Calculated properties

ScAl<sub>6</sub>BN<sub>8</sub> [#156] was studied in DFT-PBEsol (remark: without LO-TO splitting), where its ω<sub>max</sub>(Γ) equals 1121 1/cm.
pyrochlore Sc<sub>2</sub>Si<sub>2</sub>O<sub>7</sub> was studied in rigid-ion Morse (force field) (remark: without LO-TO splitting), where its ω<sub>max</sub>(Γ) equals 935 1/cm.